Computed values

bare Cu(111), ordered monolayer of the sulfonic acid C12H26O3S (R-SO3H → RSO3* + ½ H2, R = dodecyl), 4.55 molecules per nm², 1 per cell / rev-vdW-DF2 (remark: not checked against measurements) / monolayer formation energy per molecule from the uncoated substrate and the vapor (negative values favorable): -1.91 eV / ΔE_rxn per unit area (vs uncoated surface + gas, negative if exothermic): -8.7 eV/nm² / surface work function prior to functionalisation: 5.08 eV
bare Mo(110), ordered monolayer of the alkyne C14H26 (R-C≡CH → RCC* + ½ H2, R = dodecyl), 4.09 molecules per nm², 2 per cell / BEEF-vdW on rev-vdW-DF2 geometries (remark: not checked against measurements) / monolayer formation energy per molecule from the uncoated substrate and the vapor (negative values favorable): -3.72 eV / surface work function prior to functionalisation: 4.80 eV
bare (001) surface of the monoclinic polymorph of HfO2, ordered monolayer of the phosphonic acid C8H19O3P (R-PO(OH)2 → RPO3H* + H*, R = octyl, H* on a surface anion), 3.79 molecules/nm², 1 per cell / r2SCAN+rVV10 on rev-vdW-DF2 geometries (remark: not checked against measurements) / monolayer formation energy per molecule from the uncoated substrate and the vapor (negative values favorable): -4.40 eV
hydroxylated α-quartz SiO2(0001) (9.7 geminal silanols/nm²), ordered monolayer of the aminosilane C22H49NSi (O-H* + R-SiMe2(NMe2) → O-SiMe2R* + HNMe2, R = octadecyl), 2.44 molecules/nm², 2 per cell / BEEF-vdW on rev-vdW-DF2 geometries (remark: not checked against measurements) / monolayer formation energy per molecule from the uncoated substrate and the vapor (negative values favorable): -1.52 eV
bare W(110) surface, ordered monolayer of the phosphonic acid C10H6F17O3P (R-PO(OH)2 → RPO3H* + ½ H2, R = 1H,1H,2H,2H-perfluorodecyl), 2.36 molecules/nm², 1 per cell / optB88-vdW on rev-vdW-DF2 geometries (remark: not checked against measurements) / monolayer formation energy per molecule from the uncoated substrate and the vapor (negative values favorable): -3.64 eV
bare (111) surface of Cu2O, ordered monolayer of the carboxylic acid C7H5F9O2 (R-COOH → RCOO* + H*, R = 1H,1H,2H,2H-perfluorohexyl, H* on a surface anion), 3.23 molecules/nm², 1 per cell / BEEF-vdW on rev-vdW-DF2 geometries (remark: not checked against measurements; a non-stoichiometric surface may be more stable; protons moved, so the layer isn't quite the equation's product; includes a rearrangement of the surface) / monolayer formation energy per molecule from the uncoated substrate and the vapor (negative values favorable): -1.83 eV
bare (001) surface of the monoclinic polymorph of WO3, ordered monolayer of the carboxylic acid C5H10O2 (R-COOH → RCOO* + H*, R = butyl, H* on a surface anion), 3.69 molecules/nm², 2 per cell / rev-vdW-DF2 (remark: not checked against measurements; protons moved, so the layer isn't quite the equation's product) / monolayer formation energy per molecule from the uncoated substrate and the vapor (negative values favorable): -1.50 eV / ΔE_rxn per unit area (vs uncoated surface + gas, negative if exothermic): -5.5 eV/nm²
bare Ru(0001) surface, ordered monolayer of the alcohol C18H38O (R-OH → RO* + ½ H2, R = octadecyl), 3.97 molecules/nm², 1 per cell / optB88-vdW on rev-vdW-DF2 geometries (remark: not checked against measurements) / monolayer formation energy per molecule from the uncoated substrate and the vapor (negative values favorable): -2.91 eV
adsorbate-free anatase TiO2(101), ordered monolayer of the thiol C11H24OS (R-SH → RS* + H*, R = 11-hydroxyundecyl, H* on a surface anion), 3.45 molecules/nm², 2 per cell / rev-vdW-DF2 (remark: not checked against measurements; protons moved, so the layer isn't quite the equation's product) / monolayer formation energy per molecule from the uncoated substrate and the vapor (negative values favorable): -1.67 eV / ΔE_rxn per unit area (vs uncoated surface + gas, negative if exothermic): -5.7 eV/nm²
bare (-111) surface of the monoclinic polymorph of ZrO2, ordered monolayer of the thiol C2H6S (R-SH → RS* + H*, R = ethyl, H* on a surface anion), 2.25 molecules/nm², 1 per cell / rev-vdW-DF2 (remark: not checked against measurements) / monolayer formation energy per molecule from the uncoated substrate and the vapor (negative values favorable): -1.53 eV / ΔE_rxn per unit area (vs uncoated surface + gas, negative if exothermic): -3.4 eV/nm²
bare Ta(110) surface, ordered monolayer of the thiol C6H6S (R-SH → RS* + ½ H2, R = phenyl), 4.35 molecules/nm², 2 per cell / rev-vdW-DF2 (remark: not checked against measurements) / monolayer formation energy per molecule from the uncoated substrate and the vapor (negative values favorable): -3.07 eV / ΔE_rxn per unit area (vs uncoated surface + gas, negative if exothermic): -13.4 eV/nm² / surface work function prior to functionalisation: 5.02 eV
bare Co(0001) surface, ordered monolayer of the carboxylic acid C3H6O2 (R-COOH → RCOO* + ½ H2, R = ethyl), 3.81 molecules/nm², 1 per cell / optB88-vdW on rev-vdW-DF2 geometries (remark: not checked against measurements) / monolayer formation energy per molecule from the uncoated substrate and the vapor (negative values favorable): -1.28 eV